Computed values

| Crystal | Symmetry | Method | Result |
|---|---|---|---|
| NaCrPu2N4 | Cmcm, #63 | r2SCAN | resistivity times mean free path along worst axis 118 ×10⁻¹⁶ Ω m²; spin polarisation of current 100 % |
| CaCuSi | P63/mmc | r2SCAN | resistivity times mean free path along worst axis 38.2 ×10⁻¹⁶ Ω m²; spin polarisation of current -8 % |
| SrScGa2 | P4/mmm, #123 | r2SCAN | resistivity times mean free path along worst axis 25.7 ×10⁻¹⁶ Ω m² |
| MgIrZn4 | P6/mmm, #191 | r2SCAN | resistivity times mean free path along worst axis 21.2 ×10⁻¹⁶ Ω m² |
| Hf3NbPd2 | P4/mmm, #123 | r2SCAN | resistivity times mean free path along worst axis 14.1 ×10⁻¹⁶ Ω m² |
| TaV3Ru6 | P21/m, #11 | r2SCAN | resistivity times mean free path along worst axis 33.0 ×10⁻¹⁶ Ω m² |
| Sr2CoHfO6 | P4/mmm, #123 | r2SCAN+U | resistivity times mean free path along worst axis 104 ×10⁻¹⁶ Ω m²; spin polarisation of current 100 % |
| ScZrAu4 | P4/mmm | r2SCAN | resistivity times mean free path along worst axis 86.1 ×10⁻¹⁶ Ω m² |
| CaRhSn | Pnma, #62 | r2SCAN | resistivity times mean free path along worst axis 25.7 ×10⁻¹⁶ Ω m² |
| Hf3TiSb2 | Immm | r2SCAN | resistivity times mean free path along worst axis 34.5 ×10⁻¹⁶ Ω m² |
| Zr8O2N | P-3m1, #164 | r2SCAN | resistivity times mean free path along worst axis 32.9 ×10⁻¹⁶ Ω m² |
| Pd2PTe2 | P63/mmc, #194 | r2SCAN+rVV10 | resistivity times mean free path along worst axis 13.6 ×10⁻¹⁶ Ω m² |
| CaLa2Sc2In5 | P4/mbm, #127 | r2SCAN | resistivity times mean free path along worst axis 26.5 ×10⁻¹⁶ Ω m²; spin polarisation of current -14 % |
| Tb4Mg3Co2 | P2/m, #10 | r2SCAN | resistivity times mean free path along worst axis 43.5 ×10⁻¹⁶ Ω m² |
| Ba2Al7Ge | P-4m2 | r2SCAN | resistivity times mean free path along worst axis 130 ×10⁻¹⁶ Ω m² |
| Rh5GaB2 | Immm | r2SCAN | resistivity times mean free path along worst axis 18.0 ×10⁻¹⁶ Ω m² |
| UCrGa2 | P21/m, #11 | r2SCAN | resistivity times mean free path along worst axis 128 ×10⁻¹⁶ Ω m² |
| Pd4Sn | Fdd2, #43 | r2SCAN | resistivity times mean free path along worst axis 14.0 ×10⁻¹⁶ Ω m² |
| Au5In4Sn | I4/m, #87 | r2SCAN | resistivity times mean free path along worst axis 11.2 ×10⁻¹⁶ Ω m² |
| HfRhPtAu | I-4m2 | r2SCAN | resistivity times mean free path along worst axis 16.6 ×10⁻¹⁶ Ω m² |
| Hf2Pd9Cu | P4/mmm | r2SCAN | resistivity times mean free path along worst axis 33.7 ×10⁻¹⁶ Ω m² |
| LaHfCo | P4/nmm, #129 | r2SCAN | resistivity times mean free path along worst axis 12.4 ×10⁻¹⁶ Ω m² |
| MoNiAs | Pnma | r2SCAN | resistivity times mean free path along worst axis 23.0 ×10⁻¹⁶ Ω m²; spin polarisation of current -9 % |
| Ca2Rh5SnSi2 | P4/mbm, #127 | r2SCAN | resistivity times mean free path along worst axis 61.9 ×10⁻¹⁶ Ω m² |
| YRh2Au | P4/mmm, #123 | r2SCAN | resistivity times mean free path along worst axis 11.6 ×10⁻¹⁶ Ω m²; spin polarisation of current -13 % |
| Sc3Ni2PdGa3 | P-62m, #189 | r2SCAN | resistivity times mean free path along worst axis 27.8 ×10⁻¹⁶ Ω m² |
| Sr2NiPt4Ge3 | P-4m2, #115 | r2SCAN | resistivity times mean free path along worst axis 53.3 ×10⁻¹⁶ Ω m² |
| ScRh6Sb4 | P-6m2 | r2SCAN | resistivity times mean free path along worst axis 28.5 ×10⁻¹⁶ Ω m² |
| GdRhSi | Pnma, #62 | r2SCAN | resistivity times mean free path along worst axis 49.1 ×10⁻¹⁶ Ω m² |
| ZrNb4Ir5 | P4/mmm | r2SCAN | resistivity times mean free path along worst axis 9.11 ×10⁻¹⁶ Ω m² |
| Pd7Al2Sn | I4/mmm | r2SCAN | resistivity times mean free path along worst axis 17.9 ×10⁻¹⁶ Ω m² |
| PdAu2Ge4 | P2/m, #10 | r2SCAN | resistivity times mean free path along worst axis 22.9 ×10⁻¹⁶ Ω m² |